At the r2SCAN+rVV10 level, monoclinic HfSc5N6 (space group C2/m) shows an interfacial adhesion work with MgO(001) computed using r2SCAN+rVV10 of 2.46 J/m². At the r2SCAN level, orthorhombic AlCdNaF6 (space group Pnma) shows a crystallographic density D_x of 4.09 g/cc, a ΔE vs. competing phases of -1 meV per atom and a cohesive energy of 4.47 eV per atom.